Calculated properties

With GGA-PBEsol, we obtain for Cᵢ⁰ in spinel Lu₂MnS₄ (28-atom supercell) a net spin magnetisation per cell of 17.99 Bohr magnetons and a maximum spin magnetic moment on a single atom of 4.221 Bohr magnetons.

Calculations on MgGeN₂ in No. 156 with r²SCAN+D3(BJ) (remark: doubtful) yield a hole conductivity effective mass (directional harmonic mean) of 0.681 m_e.

Calculations on a neutral Fe vacancy (site 1 of 4) in MnFe6Co in Amm2 (32-atom cell) with GGA-PBEsol yield a D(E) averaged from about 0.4 eV below to about 0.4 eV above EF of 1.060 states/eV per atom, a spin polarization ratio near the Fermi energy of 31.11 %, a net spin magnetisation per cell of 62.51 Bohr magnetons and a maximum spin magnetic moment on a single atom of 2.471 Bohr magnetons.

With PBE+D3(BJ), we obtain for Te_Sb (next to 3 Al and 1 Ga) in Ga₂AlAsSb₂ in No. 156 (1 out of 8) (remark: doubtful: it includes the strain energy of another functional's geometry) a substitution energy E_sub of 0.02 eV.

Calculations on ordered Ge₀.₇₅Si₀.₂₅ in No. 166 (biaxially strained by +1% in the (0001) plane ({111} in cubic notation)) with GGA-PBE yield a unit cell dimension a of 4.057 angstrom and a c of 39.17 angstrom.

Calculations on ZrPtSi₂ (100) in No. 31 (6.1 Å slab) with LDA yield a D(E) averaged from about 0.2 eV below to about 0.2 eV above EF of 0.507 states/eV per atom.

Calculations on the (110) surface of zinc-blende HfC in F-43m (7.1 Å film) with HSE06 yield a calculated bandgap energy of 0.98 eV.

With HSE06@PBE, we obtain for ordered Mg₀.₅Cd₀.₅Se (112̄0) in No. 156 (4.3 Å slab) an E_vac − E_VBM of 6.81 eV.

Calculations on P_In⁰ (site 3 of 5) in ordered InP₀.₂As₀.₈ in No. 8 (30-atom supercell) with HSE06 yield a calculated highest occupied to lowest unoccupied eigenvalue gap of 0.060 eV, a net spin magnetisation per cell of 0.000 Bohr magnetons and a maximum spin magnetic moment on a single atom of 0.000 Bohr magnetons.

Calculations on S_Sn⁰ (site 3 of 5) in CdSn₅S₆ in No. 6 (supercell size: 24 atoms, reference: pure elements) with optB86b-vdW (remark: doubtful: it includes the strain energy of another functional's geometry) yield an E_form of 1.82 eV.

Calculations on a slab cut parallel to the (001) plane of Hf₂Au (around 12 angstroms thick, outermost hafnium swapped out for manganese) with GGA-PBE yield an electron work function of 3.50 eV.

Calculations on Gaᵢ⁰ in Ga₂CS in No. 160 (supercell size: 28 atoms, reference: pure elements) with SCAN (remark: doubtful: it includes the strain energy of another functional's geometry) yield an E_form of 4.72 eV.

Calculations on Sb_In⁰ (site 4 of 4) in In₄GaAlSb₆ in No. 6 (supercell size: 24 atoms, reference: pure elements) with r²SCAN (remark: doubtful) yield an E_form of 1.66 eV.

Calculations on Pb_Sb in ScGe₂SbTe₅ in No. 156 (1 out of 4) with rev-vdW-DF2 (remark: doubtful) yield a substitution energy E_sub of -0.33 eV.

Calculations on Pd₃Bi₂S₂ in No. 166 with GGA-PBE yield a D(E) averaged from about 0.4 eV below to about 0.4 eV above EF of 0.443 states/eV per atom.

With LDA, we obtain for theta-Al₂O₃ (001) in No. 12 (21.7 Å slab) a surface energy of 1.90 J/m^2. When Al2O3 (phase not stated) is measured, the mean surface energy is 0.905 J/m² (face).

Calculations on Zn2SnSiN4 in Pc with PW91 yield a formation energy per atom of -0.35 eV atom⁻¹.

With GGA-PBEsol, we obtain for IrNiSi₂ in No. 25 a unit cell dimension a of 2.906 angstrom, a cell parameter along the b axis of 3.470 angstrom, a c of 4.933 angstrom, a density ρ of 10.25 g/cm3, an average nearest-neighbor distance of 2.358 angstrom and a min. internuclear distance of 2.298 angstrom.

With GGA-PBE, we obtain for GeSiN₂O in No. 8 a unit cell dimension a of 10.27 angstrom, a cell parameter along the b axis of 3.006 angstrom, a c of 4.822 angstrom, a density ρ of 3.636 g/cm3, an average nearest-neighbor distance of 1.712 angstrom and a β angle of the conventional unit cell of 117.4 °.

Calculations on the (100) surface of B19 TiPt in Pmma (6.9 Å film) with GGA-PBEsol yield a surface energy of 2.12 J/m^2.

Calculations on a neutral Al vacancy (site 1 of 6) in Al6N5P in Cm (36-atom cell, from the pure elements) with PET-OMat-S (machine-learned potential) yield an E_form of 1.70 eV.

Calculations on ordered Si₀.₇₅Ge₀.₂₅ in No. 115 with r²SCAN yield a Voigt–Reuss–Hill shear modulus of 66.79 GPa, an aggregate Young's modulus Y (VRH) of 161.1 GPa, a mixing enthalpy (reference states: Si and Ge, both in space group Fd3̄m) of 8.886 meV atom⁻¹, a Voigt-Reuss-Hill Poisson ratio ν_VRH of 0.206, a longitudinal sound velocity vl (polycrystalline) of 7.569 km/s and an aggregate shear-wave velocity VS of 4.606 km/s.

With GGA-PBEsol, we obtain for the (11-20) surface of ScGaAlN3 in P3m1 (4.8 Å film) an E_vac − E_VBM of 4.51 eV.

With GGA-PBE, we obtain for Ru₂IrAg in No. 47 an aggregate shear-wave velocity VS of 2.861 km/s and a θD from elastic constants of 384.6 K.

Calculations on Sn substituting for Ge in Ti3C2Ge in P63/mmc (16.7% Sn) with GGA-PBEsol yield a unit cell dimension a of 3.073 angstrom, a c of 17.87 angstrom, a ⟨dNN⟩ (dopant site, 12-fold coordination) of 2.946 angstrom and a change in cell volume per atom of 1.387 %.

With GGA-PBEsol, we obtain for a slab cut parallel to the (001) plane of Zr₂Ag (around 12 angstroms thick, outermost zirconium swapped out for titanium) an average nearest-neighbor distance of 2.852 angstrom, a vertical distance between the top and bottom atoms of 9.258 angstrom and a substituent–host nearest-neighbor distance in the film of 2.760 angstrom.

With GGA-PBEsol, we obtain for the (010) surface of HfTiN2 in Pmmn (4.4 Å film) a surface energy of 1.63 J/m^2.

Calculations on AuCu3-type ScIn₃ (111) in No. 221 (7.7 Å slab) with GGA-PBEsol yield an average nearest-neighbor distance of 3.089 angstrom, a z_max − z_min of the slab's atomic positions of 5.461 angstrom and a min. internuclear distance of 3.021 angstrom.

Calculations on the (100) surface of Zr2Si3Ge in C2 (6.7 Å film) with GGA-PBE yield a surface energy of 1.59 J/m^2.

With SevenNet-0 (machine-learned potential), we obtain for Pb3Cd3SeS2Te3 in Cm an aggregate shear-wave velocity VS of 1.409 km/s and a θD from elastic constants of 155.3 K.

With GGA-PBEsol, we obtain for YInAlGaO₆ in No. 146 a hole conductivity effective mass (directional harmonic mean) of 1.845 m_e and an YInGa₂O₆–YInAl₂O₆ mixing energy (R3 endmembers as reference) of -3.029 meV atom⁻¹.

Calculations on IrNiCuAl₃ in No. 99 with SevenNet-0 (machine-learned potential) (remark: doubtful: it relaxed to a cell whose proportions differ from the given one's by over 8%) yield an atomic volume of 13.2 A^3/atom.